First-principles data

## Ni$_2$P$_4$Sr (Fddd)
GGA-PBE results
density: 4.58 g/cm³
energy above competing phases: -32 meV/atom
cohesive energy: 4.25 eV/atom
states at Fermi level: 0.37 per eV per atom

## CoF$_8$Ge (P2$_1$/c)
r2SCAN+U results
density: 3.86 g/cm³
energy above competing phases: 1 meV/atom

## Pd$_3$Rb$_8$Sb$_8$ (C2/m)
GGA-PBEsol results
net magnetic moment: 0.00 μB/atom

## AsCsO$_6$Te (Imma)
r²SCAN results
density: 5.96 g/cm³
energy above competing phases: 33 meV/atom
cohesive energy: 3.91 eV/atom